At the PBEsol level, neutral V(Mg) (site 3 of 3) in Mg₃InAlO₆ (space group R3m, no. 160) (relative to the pure elements, supercell of 33 atoms) shows an E_form of 8.9 eV.
At the rVV10 level, neutral Fᵢ in Ti₂CF₂ MXene (relative to the pure elements, supercell of 35 atoms) shows an E_form of -2.3 eV.
According to r2SCAN, neutral Se(Pb) (next to 4 S and 2 Te) in Pb₈S₅SeTe₂ (space group P2/m, no. 10) (relative to the pure elements, supercell of 32 atoms) has an E_form of 2.0 eV.
According to BEEF-vdW, neutral Zn(In) (2-fold site) in Rh₂ZnIn₅ (space group P4₂/m, no. 84) (relative to the pure elements, supercell of 32 atoms) (remark: doubtful: it includes the strain energy of another functional's geometry) has an E_form of -0.3 eV.
According to HSE06, neutral Fe(Co) in FeCo₂S₄ (space group I4₁/amd, no. 141) (relative to the pure elements, supercell of 28 atoms) (remark: doubtful: it includes the strain energy of another functional's geometry) has an E_form of 0.7 eV.
According to PBEsol, neutral Zr(Bi) in Hf₃Zr₃VBi₂ (space group P31m, no. 157) (relative to the pure elements, supercell of 27 atoms) has an E_form of 2.2 eV.
At the SOGGA level, neutral Y(Ni) (next to 12 Ni, 1 Si and 1 Y) in YNi₁₁Si (space group C2/m, no. 12) (relative to the pure elements, supercell of 26 atoms) (remark: doubtful: it includes the strain energy of another functional's geometry) shows an E_form of -1.0 eV.
According to r2SCAN+rVV10+SOC, a neutral Te vacancy (site 1 of 3) in MgSn4Te5 (space group C2/m) (30-atom cell, from the pure elements) (remark: doubtful: it includes the strain energy of another functional's geometry) has an E_form of 2.3 eV.
According to PBEsol, a neutral In-on-As antisite (site 3 of 6) in In6GaNAs6 (space group Cm) (42-atom cell, from the pure elements) has an E_form of 2.0 eV.
According to r2SCAN, neutral Hᵢ in In₂Al₄P₅Sb (space group Cm, no. 8) (relative to the pure elements, supercell of 36 atoms) has an E_form of 2.0 eV.
According to PBEsol, a neutral Sc vacancy (site 2 of 2) in LaLuSc2Se6 (space group P3m1) (30-atom cell, from the pure elements) has an E_form of 5.8 eV.
According to HSE06, neutral Oᵢ in KMgAuSe₂ (space group P2/c, no. 13) (relative to the pure elements, supercell of 30 atoms) (remark: doubtful: it includes the strain energy of another functional's geometry) has an E_form of -0.9 eV.